Te-In glass (20 at.% In, balance Te) / r2SCAN+rVV10 (remark: a learned potential made the glass; this method failed its lab check; its conductivities tend to be low) / Allen–Feldman (AF) thermal conductivity at T = 300 K 0.129 W/m·K / thermal diffusivity at 300 K 0.115 mm²/s
amorphous Si84Mg16 oxynitride with 49% N / r2SCAN+rVV10 (remark: a learned potential made the glass; this method failed its lab check; its conductivities tend to be low) / Allen–Feldman (AF) thermal conductivity at T = 300 K 1.17 W/m·K / thermal diffusivity at 300 K 0.570 mm²/s